{"formula": "SrCoAl6", "sg": "P4/mmm", "xc": "LDA", "atomic volume [A^3/atom]": 18.2}